DFT results

Crystal & Space group & Method & Result \\
\hline
Zn4GaAl & Pmmm & r²SCAN & zinc 3d density of states at the Fermi energy per eV per zinc atom 0.011; gallium 4s density of states at the Fermi energy per eV per gallium atom 0.074; gallium 4p density of states at the Fermi energy per eV per gallium atom 0.33; aluminum 3p density of states at the Fermi energy per eV per aluminum atom 0.32 \\
NiTaTi & Fddd & r²SCAN & titanium 3d density of states at the Fermi energy per eV per titanium atom 1.15; tantalum 5d density of states at the Fermi energy per eV per tantalum atom 0.87; nickel 3d density of states at the Fermi energy per eV per nickel atom 0.33 \\
Cu2P3Zr2 & C2/m & r²SCAN & zirconium 4d density of states at the Fermi energy per eV per zirconium atom 0.75; copper 3d density of states at the Fermi energy per eV per copper atom 0.11; phosphorus 3p density of states at the Fermi energy per eV per phosphorus atom 0.15 \\
Au8V & I4/mmm & r²SCAN & vanadium 3d density of states at the Fermi energy per eV per vanadium atom 1.67; gold 5d density of states at the Fermi energy per eV per gold atom 0.13 \\
Al2GaZn5 & Immm & r²SCAN & zinc 3d density of states at the Fermi energy per eV per zinc atom 0.011; gallium 4s density of states at the Fermi energy per eV per gallium atom 0.15; gallium 4p density of states at the Fermi energy per eV per gallium atom 0.24; aluminum 3p density of states at the Fermi energy per eV per aluminum atom 0.33 \\
CaPt2Y & P4/mmm & r²SCAN & calcium 3d density of states at the Fermi energy per eV per calcium atom 0.29; yttrium 4d density of states at the Fermi energy per eV per yttrium atom 0.51; platinum 5d density of states at the Fermi energy per eV per platinum atom 0.14 \\
Ni3PtV & Cm & r²SCAN & vanadium 3d density of states at the Fermi energy per eV per vanadium atom 1.05; nickel 3d density of states at the Fermi energy per eV per nickel atom 1.11; platinum 5d density of states at the Fermi energy per eV per platinum atom 0.48 \\
AgO2Ra & P4/mmm & r²SCAN & silver 4d density of states at the Fermi energy per eV per silver atom 0.21; radium 6d density of states at the Fermi energy per eV per radium atom 0.007; oxygen 2p density of states at the Fermi energy per eV per oxygen atom 0.17 \\
Sr2PdScO6 & P21/c & r²SCAN & strontium 4d density of states at the Fermi energy per eV per strontium atom 0.065; palladium 4d density of states at the Fermi energy per eV per palladium atom 1.12; scandium 3d density of states at the Fermi energy per eV per scandium atom 0.018; oxygen 2p density of states at the Fermi energy per eV per oxygen atom 0.50 \\
In5NiY & P4/mmm & r²SCAN & yttrium 4d density of states at the Fermi energy per eV per yttrium atom 0.54; nickel 3d density of states at the Fermi energy per eV per nickel atom 0.54; indium 5s density of states at the Fermi energy per eV per indium atom 0.096; indium 5p density of states at the Fermi energy per eV per indium atom 0.27 \\
As3La2LiRh4 & P-4m2 & r²SCAN & lanthanum 5d density of states at the Fermi energy per eV per lanthanum atom 0.35; lanthanum 4f density of states at the Fermi energy per eV per lanthanum atom 0.062; rhodium 4d density of states at the Fermi energy per eV per rhodium atom 0.42; arsenic 4s density of states at the Fermi energy per eV per arsenic atom 0.014; arsenic 4p density of states at the Fermi energy per eV per arsenic atom 0.23 \\
RhSb5Ti10 & I422 & r²SCAN & titanium 3d density of states at the Fermi energy per eV per titanium atom 0.97; rhodium 4d density of states at the Fermi energy per eV per rhodium atom 0.63; antimony 5s density of states at the Fermi energy per eV per antimony atom 0.007; antimony 5p density of states at the Fermi energy per eV per antimony atom 0.055 \\
NaPd6Si4 & P-6m2 & r²SCAN & palladium 4d density of states at the Fermi energy per eV per palladium atom 0.16; silicon 3p density of states at the Fermi energy per eV per silicon atom 0.35 \\
As2CaRh5 & Immm & r²SCAN & calcium 3d density of states at the Fermi energy per eV per calcium atom 0.17; rhodium 4d density of states at the Fermi energy per eV per rhodium atom 0.69; arsenic 4s density of states at the Fermi energy per eV per arsenic atom 0.056; arsenic 4p density of states at the Fermi energy per eV per arsenic atom 0.23 \\
Fe8Nb3Pt & P3m1 & r²SCAN & niobium 4d density of states at the Fermi energy per eV per niobium atom 1.59; iron 3d density of states at the Fermi energy per eV per iron atom 0.75; platinum 5d density of states at the Fermi energy per eV per platinum atom 0.42 \\
Al5CrMn6 & Cmmm & r²SCAN & chromium 3d density of states at the Fermi energy per eV per chromium atom 0.44; manganese 3d density of states at the Fermi energy per eV per manganese atom 0.64; aluminum 3p density of states at the Fermi energy per eV per aluminum atom 0.19 \\
CaGePd & P-62m & r²SCAN & calcium 3d density of states at the Fermi energy per eV per calcium atom 0.31; palladium 4d density of states at the Fermi energy per eV per palladium atom 0.18; germanium 4s density of states at the Fermi energy per eV per germanium atom 0.029; germanium 4p density of states at the Fermi energy per eV per germanium atom 0.51 \\
V4SnC2S & P-6m2 & r²SCAN & vanadium 3d density of states at the Fermi energy per eV per vanadium atom 0.88; tin 5s density of states at the Fermi energy per eV per tin atom 0.033; tin 5p density of states at the Fermi energy per eV per tin atom 0.16; carbon 2p density of states at the Fermi energy per eV per carbon atom 0.059; sulfur 3p density of states at the Fermi energy per eV per sulfur atom 0.068 \\
Mg4Pd3 & R-3 & r²SCAN & palladium 4d density of states at the Fermi energy per eV per palladium atom 0.14 \\
Al4Ca2GePt3 & P-4m2 & r²SCAN & calcium 3d density of states at the Fermi energy per eV per calcium atom 0.40; platinum 5d density of states at the Fermi energy per eV per platinum atom 0.22; aluminum 3p density of states at the Fermi energy per eV per aluminum atom 0.43; germanium 4s density of states at the Fermi energy per eV per germanium atom 0.079; germanium 4p density of states at the Fermi energy per eV per germanium atom 0.25 \\
BiRhSb & P21/c & r²SCAN & rhodium 4d density of states at the Fermi energy per eV per rhodium atom 0.14; bismuth 6s density of states at the Fermi energy per eV per bismuth atom 0.012; bismuth 6p density of states at the Fermi energy per eV per bismuth atom 0.10; antimony 5s density of states at the Fermi energy per eV per antimony atom 0.020; antimony 5p density of states at the Fermi energy per eV per antimony atom 0.089 \\
AuBi & P63/mmc & r2SCAN+rVV10 & gold 5d density of states at the Fermi energy per eV per gold atom 0.098; bismuth 6s density of states at the Fermi energy per eV per bismuth atom 0.028; bismuth 6p density of states at the Fermi energy per eV per bismuth atom 0.58 \\
NiSe & R3m & r²SCAN & nickel 3d density of states at the Fermi energy per eV per nickel atom 0.40; selenium 4p density of states at the Fermi energy per eV per selenium atom 0.28 \\
Ca2YAl9 & R-3m & r²SCAN & calcium 3d density of states at the Fermi energy per eV per calcium atom 0.34; yttrium 4d density of states at the Fermi energy per eV per yttrium atom 0.91; aluminum 3p density of states at the Fermi energy per eV per aluminum atom 0.29 \\
CuGeSe3 & P21/m & r2SCAN+rVV10 & copper 3d density of states at the Fermi energy per eV per copper atom 0.33; germanium 4s density of states at the Fermi energy per eV per germanium atom 0.021; germanium 4p density of states at the Fermi energy per eV per germanium atom 0.040; selenium 4p density of states at the Fermi energy per eV per selenium atom 0.29 \\
NaO6RhSr3 & R-3c & r²SCAN & strontium 4d density of states at the Fermi energy per eV per strontium atom 0.037; rhodium 4d density of states at the Fermi energy per eV per rhodium atom 0.98; oxygen 2p density of states at the Fermi energy per eV per oxygen atom 0.15 \\
BaMg2Pt3 & P6/mmm & r²SCAN & barium 5d density of states at the Fermi energy per eV per barium atom 0.49; platinum 5d density of states at the Fermi energy per eV per platinum atom 0.21 \\
As3Sn2Zn & Cc & r2SCAN+rVV10 & zinc 3d density of states at the Fermi energy per eV per zinc atom 0.007; tin 5s density of states at the Fermi energy per eV per tin atom 0.20; tin 5p density of states at the Fermi energy per eV per tin atom 0.23; arsenic 4s density of states at the Fermi energy per eV per arsenic atom 0.055; arsenic 4p density of states at the Fermi energy per eV per arsenic atom 0.29 \\
BeTa & Cmcm & r²SCAN & tantalum 5d density of states at the Fermi energy per eV per tantalum atom 0.91 \\
Fe4HfTi & F-43m & r²SCAN & hafnium 5d density of states at the Fermi energy per eV per hafnium atom 0.52; titanium 3d density of states at the Fermi energy per eV per titanium atom 0.63; iron 3d density of states at the Fermi energy per eV per iron atom 0.41 \\
Al2Ta & Cmcm & r²SCAN & tantalum 5d density of states at the Fermi energy per eV per tantalum atom 0.55; aluminum 3p density of states at the Fermi energy per eV per aluminum atom 0.10 \\
Sc4Pt2AgGa & R-3m & r²SCAN & scandium 3d density of states at the Fermi energy per eV per scandium atom 0.65; platinum 5d density of states at the Fermi energy per eV per platinum atom 0.22; silver 4d density of states at the Fermi energy per eV per silver atom 0.061; gallium 4s density of states at the Fermi energy per eV per gallium atom 0.033; gallium 4p density of states at the Fermi energy per eV per gallium atom 0.31 \\